We ran HSE06 on Pd_C in diamond (carbon) (charge -1, spin 3/2, about Td symmetry, nucleus: C with 4 C at 1.52 to 1.55 Å, 3.93 Å from the atom with the most spin, mean of 12 alike) and found that its smallest-magnitude principal value of the ¹³C hyperfine tensor is 11.5 MHz, its intermediate-magnitude principal value of the ¹³C hyperfine tensor is 11.5 MHz, its ¹³C hyperfine principal value A_zz (largest in magnitude) is 15.0 MHz and its core-polarization correction to the ¹³C Fermi-contact hyperfine coupling is -0.91 MHz.
We ran r2SCAN+rVV10 on a cluster of 6 palladium atoms on an octahedrally coordinated (1T) PtSe2 monolayer (lowest-energy isomer identified, without surface reaction) (remark: this method missed its lab check; rests on an intact structure that is metastable against reacting with the surface) and found that its average adatom–adatom binding energy per atom of the cluster, isolated-adatom reference (positive = attractive) is 0.40 eV, its detachment energy of one atom to an isolated adatom is 0.62 eV, its per-atom atomization energy of the supported cluster, to free atoms and the bare surface is 3.11 eV, its energy cost of dividing into two surface-bound clusters with 4 and 2 atoms is 0.92 eV and its energy cost of dividing into two surface-bound clusters with 3 and 3 atoms is 0.90 eV.